Computed values

monoclinic PbAg<sub>4</sub>SiS<sub>6</sub> (#8) | MS1 | mixing energy relative to Ag<sub>2</sub>PbS<sub>3</sub> and Ag<sub>2</sub>SiS<sub>3</sub> in the Cmc21 structure: 2.085 meV/atom